Crystal	Space group	System	Theory	Result
RbCaH₂F	P4/mmm	-	r²SCAN	energy of formation -1.6 eV/atom
HgO (mercuric oxide)	R3m	with the lattice vectors of CdO	GGA-PBEsol	density of states within about 0.2 eV of the Fermi level 0.108 states/eV per atom